DFT results

Q: What does GGA-PBEsol give for wurtzite ZnS (P63mc) (+2% biaxial strain in the (10-10) plane)?
A: The E(ε) − E(0) is 6.200 meV atom⁻¹ and the direction-averaged in-plane stress σip (positive for tension) is 2.710 GPa.

Task: estimate the GGA-PBEsol result for YAlF6 (Fm-3m, No. 225) (-1.5% biaxial strain parallel to (001)).
Answer: E(ε) − E(0) 6.251 meV atom⁻¹ and direction-averaged in-plane stress σip (positive for tension) -4.387 GPa